Simulation summary

clean MgO(100) surface, ordered monolayer of the alcohol C18H38O (R-OH → RO* + H*, R = octadecyl, H* on a surface anion), 4.55 molecules per nm², 2 per cell by rev-vdW-DF2 (remark: not checked against measurements; protons moved, so the layer isn't quite the equation's product) -> reaction energy per molecule relative to the uncoated surface and gas-phase molecules (negative = favorable) -2.27 eV, areal reaction energy ΔE/A (uncoated surface and gas as reference, ΔE < 0 favorable) -10.3 eV/nm²
clean copper (100) surface, ordered monolayer of the sulfonic acid C10H5F17O3S (R-SO3H → RSO3* + ½ H2, R = 1H,1H,2H,2H-perfluorodecyl), 2.25 molecules per nm², 1 per cell by rev-vdW-DF2 (remark: not checked against measurements) -> reaction energy per molecule relative to the uncoated surface and gas-phase molecules (negative = favorable) -1.81 eV, areal reaction energy ΔE/A (uncoated surface and gas as reference, ΔE < 0 favorable) -4.1 eV/nm², bare-substrate work function 4.81 eV
clean RuO₂(110) surface, ordered monolayer of the alcohol C12H26O (R-OH → RO* + H*, R = dodecyl, H* on a surface anion), 2.55 molecules per nm², 1 per cell by BEEF-vdW on rev-vdW-DF2 geometries (remark: not checked against measurements; r2SCAN+rVV10's magnetism here may be an artefact; without spin, though the layer may be magnetic) -> reaction energy per molecule relative to the uncoated surface and gas-phase molecules (negative = favorable) -2.08 eV
bare Pt(111), ordered monolayer of the carboxylic acid C13H10O2 (R-COOH → RCOO* + ½ H2, R = biphenyl-4-yl), 4.28 molecules per nm², 2 per cell by optB88-vdW on rev-vdW-DF2 geometries (remark: not checked against measurements) -> reaction energy per molecule relative to the uncoated surface and gas-phase molecules (negative = favorable) -1.19 eV
bare rutile TiO2(110), ordered monolayer of the carboxylic acid C8H8O2 (R-COOH → RCOO* + H*, R = benzyl, H* on a surface anion), 3.49 molecules per nm², 2 per cell by r²SCAN+rVV10 on rev-vdW-DF2 geometries (remark: not checked against measurements; sensitive to the slab's thickness) -> reaction energy per molecule relative to the uncoated surface and gas-phase molecules (negative = favorable) -2.24 eV
clean NiAl(110) surface, ordered monolayer of the alkyne C6H10 (R-C≡CH → RCC* + ½ H2, R = butyl), 3.46 molecules per nm², 2 per cell by rev-vdW-DF2 (remark: not checked against measurements) -> reaction energy per molecule relative to the uncoated surface and gas-phase molecules (negative = favorable) -1.45 eV, areal reaction energy ΔE/A (uncoated surface and gas as reference, ΔE < 0 favorable) -5.0 eV/nm², bare-substrate work function 4.91 eV
clean aluminum (111) surface, ordered monolayer of the thiol C11H22S (R-SH → RS* + ½ H2, R = undec-10-enyl), 4.84 molecules per nm², 1 per cell by r²SCAN+rVV10 on rev-vdW-DF2 geometries (remark: not checked against measurements; a thicker slab binds a little more weakly) -> reaction energy per molecule relative to the uncoated surface and gas-phase molecules (negative = favorable) -1.89 eV
clean rutile SnO₂(110), ordered monolayer of C6H6O (R-OH → RO* + H*, R = phenyl, H* on a surface anion), 3.11 molecules per nm², 2 per cell by r²SCAN+rVV10 on rev-vdW-DF2 geometries (remark: not checked against measurements; sensitive to the slab's thickness) -> reaction energy per molecule relative to the uncoated surface and gas-phase molecules (negative = favorable) -2.26 eV
bare hexagonal La2O3(0001), ordered monolayer of the amine C8H19N (R-NH2 → RNH2*, R = octyl), 3.74 molecules per nm², 2 per cell by rev-vdW-DF2 (remark: not checked against measurements) -> reaction energy per molecule relative to the uncoated surface and gas-phase molecules (negative = favorable) -1.29 eV, areal reaction energy ΔE/A (uncoated surface and gas as reference, ΔE < 0 favorable) -4.8 eV/nm²
clean gold (111) surface, ordered monolayer of the amine C18H39N (R-NH2 → RNH2*, R = octadecyl), 5.49 molecules per nm², 2 per cell by r²SCAN+rVV10 on rev-vdW-DF2 geometries (remark: not checked against measurements; without the herringbone reconstruction; not every molecule is bonded to the surface) -> reaction energy per molecule relative to the uncoated surface and gas-phase molecules (negative = favorable) -2.16 eV
bare WC(0001), ending in W, ordered monolayer of the amine C8H19N (R-NH2 → RNH2*, R = octyl), 5.47 molecules per nm², 2 per cell by BEEF-vdW on rev-vdW-DF2 geometries (remark: not checked against measurements) -> reaction energy per molecule relative to the uncoated surface and gas-phase molecules (negative = favorable) -1.01 eV, bare-substrate work function 5.09 eV
bare Ti(0001), ordered monolayer of the carboxylic acid C9H18O2 (R-COOH → RCOO* + ½ H2, R = octyl), 5.39 molecules per nm², 2 per cell by BEEF-vdW on rev-vdW-DF2 geometries (remark: not checked against measurements; r2SCAN+rVV10's magnetism here may be an artefact; a carboxylate has bent over, and binds through its carbon too; without spin, though the layer may be magnetic) -> reaction energy per molecule relative to the uncoated surface and gas-phase molecules (negative = favorable) -4.26 eV
clean tantalum (110) surface, ordered monolayer of the carboxylic acid C5H10O2 (R-COOH → RCOO* + ½ H2, R = butyl), 3.72 molecules per nm², 2 per cell by BEEF-vdW on rev-vdW-DF2 geometries (remark: not checked against measurements; a carboxylate has bent over, and binds through its carbon too) -> reaction energy per molecule relative to the uncoated surface and gas-phase molecules (negative = favorable) -3.17 eV
bare ZnO(101̄0) in the wurtzite structure, ordered monolayer of the amine C6H7N (R-NH2 → RNH2*, R = phenyl), 2.39 molecules per nm², 2 per cell by BEEF-vdW on rev-vdW-DF2 geometries (remark: not checked against measurements) -> reaction energy per molecule relative to the uncoated surface and gas-phase molecules (negative = favorable) -1.32 eV
clean GaN(101̄0) surface, ordered monolayer of the thiol C7H8S (R-SH → RS* + H*, R = benzyl, H* on a surface anion), 2.43 molecules per nm², 2 per cell by BEEF-vdW on rev-vdW-DF2 geometries (remark: not checked against measurements) -> reaction energy per molecule relative to the uncoated surface and gas-phase molecules (negative = favorable) -2.77 eV
clean silver (111) surface, ordered monolayer of the sulfonic acid C12H26O3S (R-SO3H → RSO3* + ½ H2, R = dodecyl), 3.97 molecules per nm², 2 per cell by rev-vdW-DF2 (remark: not checked against measurements) -> reaction energy per molecule relative to the uncoated surface and gas-phase molecules (negative = favorable) -1.72 eV, areal reaction energy ΔE/A (uncoated surface and gas as reference, ΔE < 0 favorable) -6.8 eV/nm², bare-substrate work function 4.80 eV